Compound  Space group  Case  Method  Remark  1D effective phonon energy ħΩ, charge 0, 0/-1 CCD [meV]  Relaxation energy in charge state -1, from the equilibrium geometry of charge state 0 [eV]  Huang–Rhys factor in charge state -1, starting from the geometry of charge state 0  1D effective phonon energy ħΩ, charge -1, 0/-1 CCD [meV]
MgO  Fm-3m  vacancy of Mg, net spin 2 μB at charge 0 and 1 μB at charge -1  HSE  such values missed their lab check  51  1.19  17  63